Task: estimate the MACE-MPA-0 (machine-learned potential) result for orthorhombic Zn3Cd2S3Se2 (#71) (remark: doubtful: the cell and its end members may not have kept one structure).
Answer: energy of mixing from Cd5S3Se2 and Zn5S3Se2 in the Immm structure 31.47 meV/atom